DFT results

Within r2SCAN, the recoil ejection of SiF from the surface of (101)-oriented α-cristobalite SiO2 with surface fluorine at an areal density of 4.9 × 10¹⁴ cm⁻² (1.63 nm² cell, 0 K, initial velocity along the outward normal given to the whole SiF unit, which is anchored by 3 Si-O bonds and whose Si sits 1.45 Å below the top atom) is found to have a mean length of its Si-O bonds to the surface (before the kick) of 1.61 Å, a Si-F bond length within the group (before the kick) of 1.57 Å, a total Bader charge of the group (before the kick) of 2.41 e, a Bader charge of the kicked Si (before the kick) of 3.24 e and a mean Bader charge of the O bonded to it (before the kick) of -1.62 e.